DFT results

WGeSi in I4mm, (110) facet, 11.5 Å thin film | PW91 | work function 4.36 eV
TiPtNiAl3 in Amm2, (010) facet, 7.8 Å thin film | r2SCAN meta-GGA | work function 4.47 eV
CuO in P42/mmc, (101) facet, 10.3 Å thin film | GGA-PBE | work function 5.45 eV [expt.: CuO (tenorite, C2/c): work function = 5.3 eV]
MgPb in C2/m, (001) facet, 5.4 Å thin film | GGA-PBE | work function 3.97 eV